Computed values

clean (110) surface of tantalum, surface Ta atom (bonded to H and 10 Ta, and to C of the adsorbate; level with the adsorbate-free surface's top heavy atom; one of 3 alike) beside the adsorbed product of the step AlMe2* → AlMe* + Me* (earlier: AlMe3 monomer dissociates at its bond to Me), θ = 0.81 nm⁻² by r2SCAN+rVV10 (remark: the product may have lower forms) → bond length Ta-H 2.30 Å, shortest bond length Ta-Ta 2.78 Å, longest bond length Ta-Ta 3.30 Å, bond length Ta-C (to the adsorbate) 2.44 Å